Calculated properties

With HSE06, we obtain for nitrogen(III) fluoride [Pa-3] a calculated minimum direct energy gap of 9.20 eV. Calculations on lutetium aluminum garnet [Ia-3d] with r2SCAN yield a highest AO figure of merit for longitudinal acoustic waves of 0.08 10⁻¹⁵ s³/kg, a maximum Brillouin figure of merit n⁷p²/(ρv) of 5.3 10⁻⁹ m² s/kg, a pressure coefficient of the mean refractive index of 0.10 10⁻³ per GPa and a largest stress-optical coefficient of 1.58 per TPa. With r2SCAN, we obtain for K2NaTlZn6O8 [P21] a formation energy of -1.47 eV/atom. With PBEsol, we obtain for the Pd6NbCa (100) surface [Fm-3m] a surface energy per unit area of 1.89 J/m². Calculations on PbAu3Pd4 [P4/mmm] with r2SCAN yield a formation energy of -0.18 eV/atom. Calculations on the 3R-copper indium oxide (01-12) surface with r2SCAN+rVV10 yield a surface energy per unit area of 0.97 J/m². With r2SCAN+rVV10, we obtain for NbTaAg2O6 [R3] a rigidity modulus of 46 GPa and an elastic modulus of 127 GPa. Calculations on RbGeSbO5 [Pna21] with r2SCAN yield a mass density of 4.89 g/cm³, a decomposition energy ΔEd (compound minus competing phases) of -44 meV/atom and an E_coh of 4.51 eV/atom. With r2SCAN, we obtain for the (10-14) surface of Ti2C [R-3m] a surface energy per unit area of 2.04 J/m². Calculations on the Ni3Fe4 (013) surface [P-1] with r2SCAN yield a surface energy per unit area of 2.30 J/m². With r2SCAN, we obtain for Al4GaCuSe8 [P-42m] a formation energy of -0.87 eV/atom. Calculations on In2GeSiSe2 [R3m] with HSE06+D3 yield a calculated minimum direct energy gap of 1.14 eV and a mass density of 5.27 g/cm³.